| Crystal | Space group | System | Method | Remark | Result | expt. |
|---|---|---|---|---|---|---|
| Cu₂Sb₂Se₅ | P-3m1 | - | PBE+D3(BJ) | - | mean atomic volume 21 Å³/atom | - |
| (010)-oriented ordered Ge₀.₅Si₀.₅O₂ surface | P2₁/c | 8.7 Å thick film | HSE06@PBE | - | calculated VBM–CBM gap 4.6 eV | - |
| (010)-oriented marcasite-type RuSb₂ surface | - | 13.3 Å thick film | r²SCAN | doubtful: it includes the strain energy of another functional's geometry | surface energy γ 1.2 J m⁻² | - |
| BN | Fmm2 | ultrathin sheet, 4L | LDA | - | IP 6.0 eV | - |
| ClHfSb | P3m1 | - | rSCAN | - | density of states within about 0.2 eV of the Fermi energy 0.533 states/eV per atom | - |
| PtS₄Se₂Sn₂ | P-3m1 | neutral vacant S site (Va_S) (next to 3 Pt), 36-site supercell, all Δμ = 0 relative to the elemental phases | rev-vdW-DF2 | - | formation energy E_f 2.3 eV | - |
| Li-Zn compound LiZn | Pm-3m | (110) face, 8.6 Å thick film | PBEsol | - | vacuum work function 3.3 eV | - |
| (10-10)-oriented 2H-Ag surface | - | 7.4 Å thick film | revPBE | - | vacuum work function 4.2 eV | Ag (Fm-3m): work function = 4.3 eV (bulk) |